carbon on the silicon site near the interface of SiO2 with the polar faces of 4H-SiC (model 3), interface 1 between SiO2 and the Si face, (0001), of 4H-SiC, site 0.8 Å into the 4H-SiC, bonded to 3 C and 1 O by HSE06 (remark: one site in one model; this method missed its lab check; includes rebonding) -> E_vert(-1 → 0) − EV in 4H-SiC 1.25 eV, E_relax after vertical transition (-1 → 0) 1.14 eV, mass-weighted atomic displacement on charge capture or emission, ΔQ (0/-1) 12.0 amu^½ Å
O interstitial near the Al2O3/4H-SiC(0001) interface, depth 5.0 Å into 4H-SiC measured from interface 2, the (000-1) C face of 4H-SiC facing Al2O3, 1 C and 2 Si bonding partners at charge +2, 3 Si at charge -2 by HSE06 (remark: one site in one model; involves a charge that breaks a bond of the interface's own; this method missed its lab check; includes rebonding) -> E_vert(-1 → -2) − EV in 4H-SiC 2.52 eV, E_vert(-2 → -1) − EV in 4H-SiC 0.68 eV, E_relax after vertical transition (-2 → -1) 2.29 eV, mass-weighted atomic displacement on charge capture or emission, ΔQ (-1/-2) 17.8 amu^½ Å